DFT results

formula & symmetry & theory & result \\
\hline
InAlPAs & Pm & PET-OMAD-S+D3(BJ) (machine-learned potential) & formation energy per atom -0.26 eV atom⁻¹ \\
PtNiSi₂ & Pmn2₁ & DFT (LDA) & first-shell Si bond distance (max.) 2.731 Å \\